First-principles data

Cl2 F1 Hg1 Tl1 (space group P21/m) was studied in r²SCAN+rVV10 (remark: without LO-TO splitting), where its highest-frequency Γ mode without LO–TO splitting equals 300 cm-1. Within HSE06, Mo2 N1 (space group P-31m) (remark: without LO-TO splitting) is found to have a highest-frequency Γ mode without LO–TO splitting of 640 cm-1. Within PET-OMat-S (machine-learned potential), Cu2 Ge1 Se3 Te1 Zn1 (space group Cm) (remark: without LO-TO splitting) is found to have a highest-frequency Γ mode without LO–TO splitting of 238 cm-1. Ga2 Se1 Si1 (space group I-42d) was studied in PBEsol (remark: without LO-TO splitting), where its highest-frequency Γ mode without LO–TO splitting equals 407 cm-1. Ag2 Mg1 Se4 Si1 (space group I-42m) (under uniaxial strain of +3% in the [001] direction, other dimensions fixed) was studied in PET-MAD-S 1.6 (machine-learned potential) (remark: without LO-TO splitting), where its highest-frequency Γ mode without LO–TO splitting equals 403 cm-1. Within LDA, RbK2InCl4 (space group P2/m) (remark: without LO-TO splitting) is found to have a highest-frequency Γ mode without LO–TO splitting of 169 cm-1. N1 Nb1 O2 Sr1 (space group P4mm) was studied in r²SCAN+D3(BJ)-ATM (remark: without LO-TO splitting), where its highest-frequency Γ mode without LO–TO splitting equals 820 cm-1. As2 Cu1 Sn1 (space group I-42d) was studied in MACE-MPA-0 (machine-learned potential) (remark: without LO-TO splitting), where its highest-frequency Γ mode without LO–TO splitting equals 228 cm-1. Within PBEsol, Co2 Hf1 Si2 (space group I4/mmm) (+2% biaxial (110) strain at constant perpendicular cell length) (remark: without LO-TO splitting) is found to have a highest-frequency Γ mode without LO–TO splitting of 491 cm-1. Within SevenNet-l3i5 (machine-learned potential), Mg1 O1 Sr3 (space group Pm-3m) (remark: without LO-TO splitting) is found to have a highest-frequency Γ mode without LO–TO splitting of 168 cm-1. Within r²SCAN, C1 La1 Mo2 Si2 (space group P4/mmm) (remark: without LO-TO splitting) is found to have a highest-frequency Γ mode without LO–TO splitting of 509 cm-1. Bi1 In1 Ni1 (space group P63mc) was studied in PET-OMat-S (machine-learned potential) (remark: without LO-TO splitting), where its highest-frequency Γ mode without LO–TO splitting equals 178 cm-1. Mg1 Pb3 Sn2 Te6 (space group C2/m) was studied in PET-OMAD-S (machine-learned potential) (remark: without LO-TO splitting), where its highest-frequency Γ mode without LO–TO splitting equals 170 cm-1. Within PET-OMat-S (machine-learned potential), Co3 Rh1 Ru2 Ta2 (space group C2/m) (remark: without LO-TO splitting) is found to have a highest-frequency Γ mode without LO–TO splitting of 272 cm-1. Sc2InGaN4 (space group Pm) was studied in HSE06 (remark: without LO-TO splitting), where its highest-frequency Γ mode without LO–TO splitting equals 661 cm-1. Within SevenNet-0 (machine-learned potential), V2GaC MAX phase (+3% biaxial (0001) strain at constant perpendicular cell length) (remark: without LO-TO splitting) is found to have a highest-frequency Γ mode without LO–TO splitting of 504 cm-1. Within HSE06, F6 Li1 Sr1 Zn1 (space group P312) (remark: without LO-TO splitting) is found to have a highest-frequency Γ mode without LO–TO splitting of 448 cm-1. LiCd2InSe2S2 (space group Fmm2) was studied in PET-OMat-S+D3(BJ) (machine-learned potential) (remark: without LO-TO splitting), where its highest-frequency Γ mode without LO–TO splitting equals 376 cm-1. Ge1 Ni2 (space group P63/mmc) ((0001)-plane biaxial strain: +1%) was studied in LDA (remark: without LO-TO splitting), where its highest-frequency Γ mode without LO–TO splitting equals 290 cm-1. Within PBEsol, Na1 O5 P1 Zr1 (space group C2/c) (remark: without LO-TO splitting) is found to have a highest-frequency Γ mode without LO–TO splitting of 1069 cm-1. Cd4 Hg1 Te5 (space group I-4) was studied in PET-OMAD-S (machine-learned potential) (remark: without LO-TO splitting), where its highest-frequency Γ mode without LO–TO splitting equals 154 cm-1. Ba1 Br1 Lu1 O6 (space group P312) was studied in r²SCAN (remark: without LO-TO splitting), where its highest-frequency Γ mode without LO–TO splitting equals 633 cm-1. Within PBEsol, Al1 As2 In3 Sb2 (space group Pmm2) (ε_[010] = +3%, uniaxial) (remark: without LO-TO splitting) is found to have a highest-frequency Γ mode without LO–TO splitting of 309 cm-1. Within r²SCAN, As2 Ba1 Hf1 O8 (space group C2/m) (remark: without LO-TO splitting) is found to have a highest-frequency Γ mode without LO–TO splitting of 960 cm-1.